Simulation summary

compound & space group & system & functional & remark & result \\
\hline
tetragonal AgNbHf & P4/nmm & (100) surface, d_slab = 5.1 Å & hybrid DFT (HSE06) & - & DOS near EF (about ±0.2 eV) 0.687 states/eV per atom \\
Al3Ta2 & - & (100)-cut slab, ≈9-Å-thick layer & SOGGA & - & DOS near EF (about ±0.2 eV) 0.408 states/eV per atom \\
trigonal Co2Si3 & P-3m1 & (0001) surface, d_slab = 4.6 Å & DFT (r2SCAN) & doubtful: a missing or small moment may come from starting with too little spin, or none & DOS near EF (about ±0.2 eV) 0.672 states/eV per atom \\
Y2MgSe3 & - & (001)-cut slab, ~9 Å thick, indexed on the ordered crystal's axes & hybrid DFT (HSE06) & - & DOS near EF (about ±0.2 eV) 0.482 states/eV per atom \\
BaPd5Ga2 & Immm & (010) surface, 10.6 Å film & SOGGA & doubtful & DOS near EF (about ±0.2 eV) 0.353 states/eV per atom \\
marcasite-type Bi2Pt & - & (001) surface, d_slab = 10.4 Å & r2SCAN+SOC & doubtful & DOS near EF (about ±0.2 eV) 0.528 states/eV per atom \\
MnFe2Al3 & P4/mmm & - & hybrid DFT (HSE06) & - & DOS near EF (about ±0.2 eV) 0.413 states/eV per atom; spin polarization near EF -5.70 %; maximum local spin moment 3.386 μB \\
BaIrIn2 & Cmcm & (001) surface, 4.0 Å film & HSE03+SOC & - & DOS near EF (about ±0.2 eV) 0.768 states/eV per atom \\
triclinic Mo13V2 & P-1 & (001) surface, d_slab = 12.7 Å & BLYP & - & DOS near EF (about ±0.2 eV) 0.802 states/eV per atom \\
cubic AlNiPtMg & F-43m & (110) surface, d_slab = 17.0 Å & HSE03 & - & DOS near EF (about ±0.2 eV) 0.413 states/eV per atom \\
monoclinic CuAg2Co2 & C2/m & (001) surface, d_slab = 5.5 Å & DFT (r2SCAN) & - & DOS near EF (about ±0.2 eV) 0.556 states/eV per atom; spin polarization near EF -45.43 %; maximum local spin moment 2.076 μB \\
rhombohedral Ga3Co4Mg & R-3m & (11-20) surface, d_slab = 6.1 Å & hybrid DFT (HSE06) & - & DOS near EF (about ±0.2 eV) 0.240 states/eV per atom; spin polarization near EF 26.66 %; maximum local spin moment 1.796 μB \\